Computed values

the aqueous conversion of [In(C2H3O2)2(H2O)4]⁺ (octahedral, singlet, ligand bound by 2 carboxyl O) to [In(C2H3O2)2(H2O)5]⁺ (pentagonal bipyramidal, singlet, ligand bound by 2 carboxyl O), balanced by liquid water; ligand, in any protonation state: acetate
functional: PBE0-D3(BJ)/SMD//B3LYP-D4 with no outer waters
remark: not checked against measurements
standard Gibbs energy change at 25 °C: 26.6 kJ/mol